Simulation summary

At the r²SCAN level, a Ge vacancy near the interface of pseudomorphic Si₀.₇₅Ge₀.₂₅ on Si(001) (3.4 Å from interface 1 on the Si₀.₇₅Ge₀.₂₅ side, at a site with 2 Ge and 2 Si nearest neighbours) (remark: one site in one model; one charge is only metastable; the same calculation in HSE06 missed its lab check) shows an ε(+2/+1) − E_VBM, Si₀.₇₅Ge₀.₂₅ of -0.24 eV.
According to HSE, a silicon dangling bond backed by two Si and one Ge near the interface of HfO₂/SiO₂ on Si₀.₇₅Ge₀.₂₅(001) biaxially strained to Si (Si₀.₇₅Ge₀.₂₅ side, 0.5 Å from interface 1, i.e. the upper (001) face of Si₀.₇₅Ge₀.₂₅ meeting SiO₂) (remark: one site in one model; one charge is only metastable; this method failed its lab check on Si and SiC) has an ε(+1/0) − E_VBM, Si₀.₇₅Ge₀.₂₅ of -0.08 eV, a (+1/0) charge transition level below the CBM of Si₀.₇₅Ge₀.₂₅ of 1.00 eV, a trap energy ET − EV for the +1/0 transition, with respect to the a-SiO₂ valence band of 4.13 eV, a CTL (+1/0) depth below the a-SiO₂ CBM of 3.34 eV, a trap energy ET − EV for the +1/0 transition, with respect to the a-HfO₂ valence band of 3.37 eV and a CTL (+1/0) depth below the a-HfO₂ CBM of 2.18 eV.
At the r²SCAN level, an O vacancy in the near-interface region of SiO₂ on strained Si₀.₇₅Ge₀.₂₅(001) (matched to Si) (at a depth of 4.5 Å in amorphous SiO₂ from interface 2, 2-fold coordinated by Si) (remark: one site in one model; one charge is only metastable; not converged with the cell's size; the same calculation in HSE06 missed its lab check) shows an ε(+2/+1) − E_VBM, Si₀.₇₅Ge₀.₂₅ of -0.44 eV and an ε(+2/0) − E_VBM, Si₀.₇₅Ge₀.₂₅ of -1.37 eV.